Simulation summary

intergranular diffusion of Si along the Σ5 (001) twist grain boundary of fcc Al by PBEsol (remark: the same calculation in r2SCAN missed its lab check) => migration energy of the substitutional silicon–aluminum vacancy complex along [310] 0.38 eV, migration energy of the substitutional silicon–aluminum vacancy complex along [-130] 0.26 eV, migration energy of the Si interstitial or interstitialcy along [310] 0.46 eV, migration energy of the Si interstitial or interstitialcy along [-130] 0.47 eV